According to PBE, Na<sub>4</sub>B<sub>2</sub>O<sub>5</sub> (#15) (+2% biaxial strain in the (100) plane) has a calculated minimum direct band gap of 3.550 eV.
At the PBEsol level, Cu<sub>2</sub>HgSiSe<sub>4</sub> (#82) (remark: doubtful: the gap is so narrow that the bands may be crossed or inverted) shows a calculated minimum direct band gap of 0.036 eV.